a free-standing (110) film of 10 cation layers cut from zinc blende (F-43m) GaN, indexed on a 4.5 × 4.5 × 4.5 Å cell, 2×2 cell, with 6 H2O taken up on each face per 57 Å² cell; one-shot HSE06 on r²SCAN+rVV10 orbitals and geometries (remark: not checked against measurements; some molecules are loosely bound and turn easily; sensitive to the arrangement of H); shift in bulk-based ionization potential from the bare-slab value (averaged over both surfaces) -0.94 eV